First-principles data

- baddeleyite-type hafnium oxide, Al_Hf-V_O, charge +2, spin 1/2, on the O site with 3 Hf at a mean 2.08 Å, about C1 symmetry, nucleus: Hf with 7 O at 2.03 to 2.25 Å, 4.69 Å from the atom with the most spin: PBEsol on HSE06 geometries (remark: the isotropic part lacks core polarization) Hf-177 isotropic HFCC 3.15 MHz, axial part (A∥ − A_iso)/2 of the ¹⁷⁷Hf hyperfine tensor 1.54 MHz
- clean Si(001)-(2×1) with one subsurface C atom just below the reaction site, reaction BH3(g) → BH2* + H* (dissociative adsorption) at the two atoms of one dimer (bare Si and bare Si), surface supercell of 2.36 nm²: transition-state theory on RPBE//r2SCAN+rVV10 (remark: r2SCAN+rVV10 missed its lab check on barriers) log10 k_ads→TS (k in s⁻¹) at 400 °C 11.8, log10 k_ads→TS (k in s⁻¹) at 600 °C 12.0, log10 k_ads→TS (k in s⁻¹) at 800 °C 12.2, log10 k_ads→TS (k in s⁻¹) at 1000 °C 12.3
- zinc-blende ZnTe, point defect N_Te, chemical potentials referenced to the elemental phases: rev-vdW-DF2 with HSE06 band edges (remark: not checked against measurements) defect formation enthalpy with the Fermi energy at midgap 1.23 eV, favoured charge state with the Fermi energy at the middle of the band gap -1 e
- amorphous InGaZnO4 cooled from the melt at 3 K/ps, O atom (bonded to 2 Ga and 1 Zn; 3.00 Å from the defect) at an O vacancy (charge +2; the missing O was bonded to 1 In and 2 Ga; nearest metals Ga at 2.4 Å, Zn at 2.7 Å, Ga at 2.7 Å, In at 2.8 Å and Zn at 2.8 Å): HSE06 on r2SCAN geometries (remark: such values missed their lab check; a learned potential made the glass) electric quadrupole coupling constant C_Q of the O-17 nucleus 5.48 MHz
- the reaction IrH(PF3)4(g) + 1/4 CH3CH2OH(g) → Ir(s) + 4 PF3(g) + 1/2 CH4(g) + 1/4 H2O(g): ωB97M(2) with measured sublimation enthalpies (remark: the same calculation in ωB97M-V missed its lab check) ΔHr at 298 K 2.67 eV
- aqueous [Co(C2H3O3)(H2O)4]⁺, octahedral, quartet, ligand bound by 1 alcohol OH and 1 carboxyl O, protonated at coordinated alcohol O; ligand, in any protonation state: glycolate: B3LYP-D4/C-PCM with no outer waters largest harmonic vibrational wave number ν̃ 3828 cm-1
- β-Si3N4 (P63/m), C on Si's site next to Hf on Si's site, charge 0, C1 but nearly Cs symmetry, local vibrational mode: the 2nd highest of 2: PBEsol at r2SCAN's lattice (remark: may lie within the host's longitudinal optical band) vibrational frequency in the harmonic approximation 1197 cm-1
- Rh(111) (clean surface), C atom (in C4MoO4; bonded to O and Mo, and to Rh of the surface) of reacted Mo(CO)6 (split into C4MoO4 (on Rh) and 2 × CO (on Rh)), adsorbed at a surface density of 1.01 × 10¹⁴ per cm²: PBEsol ΔSCF on r2SCAN+rVV10 geometries (remark: not checked against measurements; other products may be lower) C 1s core-level shift (work function of the adsorbate-free surface added) with respect to C bound to O and Mo in gaseous molybdenum hexacarbonyl -2.89 eV
- amorphous In-Zn oxide (In:Zn = 1:5), Zn atom (bonded to 4 O; 2.54 Å from the defect) at interstitial H (charge -1; as a hydroxyl; nearest metals Zn at 2.3 Å, Zn at 2.4 Å, Zn at 2.4 Å, Zn at 2.5 Å and In at 2.8 Å): HSE06 on r2SCAN geometries (remark: such values missed their lab check; a learned potential made the glass; it may ionize in a larger cell; metals trap two of the electrons, and in HSE06 such forms are almost never as stable as charge +1; the sign means little, as η is near 1) zinc-67 quadrupolar coupling C_Q -18.2 MHz
- hydroxylated wurtzite ZnO(10-10), with 3.0 terminal OH, 3.0 bridging OH and 3.0 H2O per nm², surface O atom (bonded to 2 H and Zn; donating 2 H bonds to O; level with the surface's top heavy atom; one of 4 alike): r2SCAN ΔSCF on r2SCAN+rVV10 geometries O 1s BE (vs. E_vac, one-point calibration to experiment) 537.30 eV, O 1s relative binding energy (substrate line set to zero) 2.34 eV, initial-state contribution to the O 1s core-level shift relative to the substrate peak 0.64 eV, final-state contribution to the O 1s core-level shift relative to the substrate peak 1.70 eV
- bare Cu(111) slab, reaction C2H5S* → C2H4 + SH* at a full inhibitor layer of ethanethiol (bound by EtSH → C2H5S* + ½ H2; 6.1 per nm²), supercell area of 1.48 nm²: r2SCAN+rVV10 d(H–S) of the new bond in the product 1.36 Å
- gallium nitride (GaN) (P63mc, No. 186), Ga-site Cr at an a-type TED, Burgers vector 1/3⟨11-20⟩, line along [0001], glide plane (1-100), core structure: 5/7 ring, one defect per 10.4 Å of line: r²SCAN (remark: this method missed its lab check in Si) Eb to the dislocation (Eb > 0 attractive), EF − E_VBM = 1.14 eV 0.81 eV, Eb to the dislocation (Eb > 0 attractive), EF − E_VBM = 1.99 eV 1.49 eV
- the aqueous cleavage of the Ge-O bond of GeCl3-OGeH3 (a cluster model of GeO2) by water, 3 further explicit waters, in pure water, associative path: LC-ωPBE-D3(BJ)/SMD//B3LYP-D4 (remark: this method missed its lab check; the vibrations don't confirm a saddle) first transition-state free energy referenced to the reactants at infinite separation (germanium–oxygen bond formation, 25 °C) 36.8 kJ/mol, Gibbs free energy of the fourth transition state (Ge-O bond cleavage) relative to the separated reactants at 25 °C 43.7 kJ/mol
- a-Al2O3 with an OH site density of 7.2 sites/nm², reaction O-H* + MoCl5 → O-MoCl4* + HCl at a full inhibitor layer of butylsilane (bound by SiH3(nBu) + H* → SiC4H11* + H2; 2.7 per nm²), less one molecule per cell,, supercell area of 1.11 nm²: HSE06-D3(BJ)//r2SCAN+rVV10 (remark: not checked against measurements; one patch of a glass that a learned potential made; the slab has a lower form) apparent barrier (transition state vs. separated reactants) -0.41 eV, surface reaction barrier starting from the adsorbed state 1.03 eV, TS energy on the inhibited surface relative to that on the uninhibited surface, each at its best site 1.03 eV, E(adsorbed products) − E(separated reactants) -0.95 eV, reaction energy between isolated reactants and isolated products -0.91 eV
- bare cubic TaN(100), distorted, surface Ta atom (bonded to 5 N, and to Cl of the adsorbate; 0.6 Å below the adsorbate-free surface's top heavy atom; one of 2 alike) beside intact adsorbed AlCl3, coverage 0.65 per nm²: RPBE ΔSCF on r2SCAN+rVV10 geometries (remark: its lab check passed, but had no case like this; the thin slab distorts; the surface is metastable, as it has a lower form; the slab is probably too thin, so it may be 0.4 eV off; its calibration, in a metal, may not carry over) Ta 4f7/2 binding energy (referenced to the Fermi level, calibrated to one measured line) 23.78 eV
- pair of neutral Cr and Tl atoms in vacuum, lowest-lying state found, unrestricted orbitals: scalar-relativistic r2SCAN S² expectation value at an internuclear distance of 2.2 Å 9.45, S² expectation value at an internuclear distance of 2.4 Å 8.80, S² expectation value at an internuclear distance of 2.6 Å 8.88
- gas-phase reaction Cu(dmap) + H2O → Cu(OH) + Hdmap, dmap: 1-dimethylamino-2-propoxo: CCSD(T)//PBE0-D3(BJ) (remark: not checked against measurements; the saddle lies below the separated products; the reactants first form a complex; the barrier from the reactants' complex may be much higher) HTS − ΣH(separated reactants) at 298 K, one step -79.0 kJ/mol
- titanium disilicide (TiSi2) (Fddd, No. 70), migration of the Au interstitial, axes labelled in order of increasing length, a to c: r²SCAN Bader charge of Au in the lowest-energy configuration -2.37 e, magnetic moment of Au in the lowest-energy state 0.0 μ_B, relaxation volume in the lowest-energy state 29.4 Å^3, shortest Au-Si distance in the lowest-energy state 2.28 Å, shortest Au-Ti distance in the lowest-energy state 2.66 Å
- Ag3 cluster on Mo(110), most stable configuration found, no reaction with the surface: RPBE (remark: the same calculation in r2SCAN+rVV10 missed its lab check) Eb = [n E_adatom/slab − E_cluster/slab − (n − 1) E_slab]/n 0.03 eV, ΔE for detaching one adatom to infinite separation on the surface 0.04 eV, energy per metal atom referenced to the bulk phase of the metal -0.27 eV, per-atom atomisation energy of the adsorbed cluster into gas-phase atoms, leaving the clean slab 2.28 eV
- gas-phase reaction In(iPr-fmd)3 + H2O → In(OH)(iPr-fmd)2 + HiPr-fmd, iPr-fmd: N,N'-diisopropylformamidinato: transition-state theory on r2SCAN-D4//ωB97M-V (remark: not checked against measurements; the saddle lies below the separated products; the reactants first form a complex; the barrier from the reactants' complex may be much higher) log10 of the rate per molecule in s⁻¹ at a co-reactant partial pressure of 100 Pa and 200 °C 6.2, log10 of the rate per molecule in s⁻¹ at a co-reactant partial pressure of 100 Pa and 300 °C 6.9, log10 of the rate per molecule in s⁻¹ at a co-reactant partial pressure of 100 Pa and 400 °C 6.3
- single Co atom on S-deficient freestanding monolayer 1H-WS2, two neighbouring S atoms removed from the top surface, as adsorbed, incident from above, supercell with 79 atoms in the sheet: r2SCAN+rVV10 HOMO level, with the atom-side vacuum level as zero -5.41 eV, lowest unoccupied level relative to vacuum on the atom side -4.43 eV
- Janus MoSSe homobilayer with atomic sequence Se-Mo-S-S-Mo-Se and stacking sequence AbA BcB from bottom to top, sites labeled bottom to top, uppercase for anions and lowercase for cations: HSE06-D3(BJ) on r2SCAN+rVV10 geometries (remark: not checked against measurements) potential step ΔV (upper minus lower vacuum) -60.6 mV
- SnO2 (tetragonal, P42/mnm) with 4.17% Mo occupancy of the Sn site (1.1×10²¹ cm⁻³), periodically doped with neutral impurities, r2SCAN cell parameters from before doping, excluding SOC: TASK on r2SCAN geometries (remark: not checked against measurements) fraction of the conduction band edge state on molybdenum 0.7 %, Ec(minority spin) − Ec(majority spin) 0.025 eV
- gaseous [LiCl]2, name: lithium chloride dimer: r2SCAN-D4//ωB97X-D3(BJ) (remark: not checked against measurements; the ion is at best metastable) electron affinity (adiabatic, anion rearranged) 0.16 eV, anion vertical detachment energy (after anion rearrangement) 1.41 eV